Calculated properties

compound	space group	case	functional	remark	result
gas-phase reaction RuF3 + SiH4 → RuHF2 + SiH3F	-	-	transition-state theory on CCSD(T)//PBE0-D3(BJ)	not checked against measurements; the reactants first form a complex; oxidative addition wasn't searched	log10 of the rate per molecule in s⁻¹ at a co-reactant partial pressure of 100 Pa and 300 °C 6.3; log10 of the rate per molecule in s⁻¹ at a co-reactant partial pressure of 100 Pa and 400 °C 5.8
amorphous oxide with a metal composition of In:Ga:Zn = 10:1:1	-	O atom (bonded to 2 In, 1 Ga and 1 Zn at 1.87 to 2.46 Å), melt-quench model no. 1, without defects	HSE06 on r2SCAN geometries	such values missed their lab check; a learned potential made the glass	electric quadrupole coupling constant C_Q of the O-17 nucleus 3.72 MHz
reaction B2* → 2 B* on Ru/Si-terminated CsCl-type RuSi(110)	-	-	r2SCAN+rVV10//rev-vdW-DF2	the same calculation in rev-vdW-DF2 missed its lab check	activation barrier relative to the adsorbed reactant 0.72 eV
Cu₈Rb₃Se₆	C2/m	r²SCAN geometry, b < c < a setting	HSE06 hybrid DFT	-	vF (Fermi-surface average) 3.33 ×10⁵ m/s